Computed values

Q: What does TASK give for an O vacancy whose neighbors include 2 N in place of 2 O, near the interface of a-La<sub>2</sub>O<sub>3</sub> on a-SiO<sub>2</sub> (0.5 Å into the a-La<sub>2</sub>O<sub>3</sub> from interface 1) (remark: one site in one model; a metastable level in HSE06; the same calculation in HSE06 missed its lab check)?
A: The transition level above valence band of amorphous La2O3 (+1/0) is 0.42 eV.